{"compound": "NpBr4 (neptunium tetrabromide)", "space_group": "I41/amd", "system": "ε_biax = +2.25% in the (100) plane", "method": "optB86b-vdW+U+SOC", "largest on-site spin moment [μB]": 2.279, "maximum absolute m_orb over all atomic sites [μB]": 0.090}
{"compound": "BrCa2MnO3", "space_group": "P4/nmm", "method": "HISS", "remark": "not the ground state", "largest on-site spin moment [μB]": 3.400}
{"compound": "Br4CsF2RbV", "space_group": "I-4m2", "method": "WC", "largest on-site spin moment [μB]": 0.924}
{"compound": "C16H28CuN2O2", "space_group": "C2/c", "system": "-2.25% biaxial strain parallel to (100), zero out-of-plane strain", "method": "HSE06+D3", "largest on-site spin moment [μB]": 0.692}